ScIn₂AlGaN₅ [Cm, No. 8]
functional: DFT (LDA)
electron effective mass m*: 0.24 m_e

LaYAuSi₃ [Fmmm, No. 69], Zn_Au, 1 in 4
functional: DFT-r2SCAN
density of states within about 0.4 eV of the Fermi energy: 0.330 states/eV per atom

La4AlGa3O12 [P-1]
functional: DFT-HSE06
bulk elastic modulus: 180 GPa

half-Heusler TiFeTe
functional: HISS
computed maximum gap around the Fermi energy: 1.967 eV
computed occupied-unoccupied gap: 1.967 eV